First-principles data

[PBEsol on HSE06 geometries] monoclinic ZrO2 (P21/c), N on O's site next to interstitial F, charge -1, spin 1/2, on the O site with 3 Zr at a mean 2.09 Å, about C1 symmetry, nucleus: Zr with 6 O at 2.05 to 2.32 Å and 1 N at 2.18 Å, 2.18 Å from the atom with the most spin (remark: this charge is never the stable one): ⁹¹Zr quadrupole coupling constant CQ = -32.9 MHz, spin density integrated over the atom's Voronoi cell = -0.006 electrons